At the LDA level, monoclinic ZrO₂ of space group P21/c doped with Sc at a 12.5% cation-site fraction and F at a 6.25% anion-site fraction (fully relaxed, single Zr₂₈Sc₄O₆₀F₄ SQS) (remark: not checked against measurements) shows a theoretical band gap (counting any defect levels) of 3.74 eV. According to HSE06 on r2SCAN+rVV10 geometries, a 4-layer stack of GaSe in AbbA BccB AbbA BccB stacking (stacking listed bottom to top, anions in uppercase) (remark: not checked against measurements) has a theoretical band gap of 2.12 eV.